Ca4Cu in Cc, Li at the Cu position, 1 in 6 by hybrid DFT (HSE06) => mean density of states in a window of roughly ±0.4 eV centred on EF 0.752 states/eV per atom
MgCu2In in P63/mmc, neutral Mg-on-Cu antisite, 32-atom cell by DFT-PBEsol => mean density of states in a window of roughly ±0.4 eV centred on EF 0.281 states/eV per atom